DFT results

Calculations on the random-alloy phase of Sc2Te2.25S0.75 [Fddd, No. 70] with r2SCAN+rVV10 yield an E_mix of 36.7 meV per atom, an interaction parameter Ω of 0.327 eV per shared site, a crystal density of 4.85 g/cm3 and a volume in excess of the Vegard's law prediction of 0.4 %.

Calculations on a random alloy of Ni0.75Mn0.25MoO4 [P2/c] with r2SCAN+U yield an E_mix of 2.8 meV per atom, an interaction parameter Ω of 0.090 eV per shared site, a net spin magnetization of 0.00 Bohr magnetons per atom, a crystal density of 5.58 g/cm3 and a volume in excess of the Vegard's law prediction of -0.2 %.

Calculations on the random-alloy phase of CuGaS0.5Te1.5 [I-42d, No. 122] with r2SCAN+rVV10 yield an E_mix of 37.4 meV per atom, an interaction parameter Ω of 0.399 eV per shared site, a crystal density of 5.76 g/cm3 and a volume in excess of the Vegard's law prediction of 0.0 %.

Calculations on a random alloy of La2Bi0.267Te0.733O2 [I4/mmm] with r²SCAN yield an E_mix of 14.4 meV per atom, an interaction parameter Ω of 0.367 eV per shared site, a crystal density of 6.64 g/cm3 and a volume in excess of the Vegard's law prediction of 0.8 %.

With r²SCAN, we obtain for the random-alloy phase of AgIn0.633Ga0.367O2 [R-3m, No. 166] an E_mix of 19.4 meV per atom, an interaction parameter Ω of 0.335 eV per shared site, a crystal density of 7.23 g/cm3 and a volume in excess of the Vegard's law prediction of -0.1 %.

Calculations on a random alloy of Ni0.5Fe0.5Al [Pm-3m] with r²SCAN yield an E_mix of 1.9 meV per atom, an interaction parameter Ω of 0.015 eV per shared site, a crystal density of 5.82 g/cm3 and a volume in excess of the Vegard's law prediction of -1.3 %.

With r²SCAN, we obtain for a random alloy of Al2.533Y1.467C3 [R-3m] (remark: The cell didn't keep the structure that is given, since its atoms moved up to 1.5 Å from their sites, so its values are those of a distorted form) an E_mix of 82.9 meV per atom, an interaction parameter Ω of 0.625 eV per shared site, a crystal density of 3.89 g/cm3 and a volume in excess of the Vegard's law prediction of -0.2 %.

Calculations on the random-alloy phase of P0.25Ga0.75N [P63mc, No. 186] with r²SCAN (remark: The cell didn't keep the structure that is given, since its atoms moved up to 1.6 Å from their sites, so its values are those of a distorted form) yield an E_mix of -69.3 meV per atom, an interaction parameter Ω of -0.739 eV per shared site, a crystal density of 5.32 g/cm3 and a volume in excess of the Vegard's law prediction of -13.9 %.

With r²SCAN, we obtain for the random-alloy phase of Zr1.524Ti0.476Cu [I4/mmm, No. 139] an E_mix of 23.2 meV per atom, an interaction parameter Ω of 0.192 eV per shared site, a crystal density of 6.80 g/cm3 and a volume in excess of the Vegard's law prediction of 0.3 %.

Calculations on the random-alloy phase of Hf0.25Ti0.75B2 [P6/mmm, No. 191] with r²SCAN yield an E_mix of 20.3 meV per atom, an interaction parameter Ω of 0.325 eV per shared site, a crystal density of 6.36 g/cm3 and a volume in excess of the Vegard's law prediction of 0.6 %.

With r²SCAN, we obtain for the random-alloy phase of Mg0.75Zn0.25GeP2 [I-42d, No. 122] an E_mix of 8.7 meV per atom, an interaction parameter Ω of 0.185 eV per shared site, a crystal density of 3.26 g/cm3 and a volume in excess of the Vegard's law prediction of 0.0 %.

With r²SCAN, we obtain for the random-alloy phase of NiSc0.524Zn0.476Sb [F-43m, No. 216] an E_mix of 49.6 meV per atom, an interaction parameter Ω of 0.597 eV per shared site, a crystal density of 7.20 g/cm3 and a volume in excess of the Vegard's law prediction of 1.2 %.